- the gas-phase reaction ZrCp(OiPr)3 → ZrCpH(OiPr)2 + Me2CO: PBE0-D3(BJ) (remark: not checked against measurements) ΔH(298 K) of reaction 206.2 kJ mol⁻¹, ΔS of reaction at T = 298 K and p = 1 bar 169 J/(mol K)
- an O vacancy in amorphous Ga-Zn oxide (Ga:Zn = 1:1), mean over sites: HSE06 (relaxed in HSE06) (remark: a learned potential made the glass; not checked against measurements) smallest single-jump barrier for the vacancy to move, charge +2 0.78 eV